First-principles data

PBEsol ΔSCF on r2SCAN+rVV10 geometries run on amorphous HfO2 surface with F at an areal density of 6.7 atoms/nm², surface Hf atom (bonded to 3 O and 3 F, and to O of the adsorbate; 2.6 Å below the adsorbate-free surface's top heavy atom) beside intact adsorbed HCOOH, θ = 0.84 nm⁻² (remark: its lab check passed, but had no case like this; one small patch, and a learned potential made the glass; the surface is metastable, as it has a lower form; its calibration, in a metal, may not carry over; at best metastable, as a reacted form is lower; a bond of the surface opens; less sure for a transition metal in a compound) finished: BE(Hf 4f7/2) relative to E_vac of the surface prior to adsorption (single-line experimental calibration) = 22.17 eV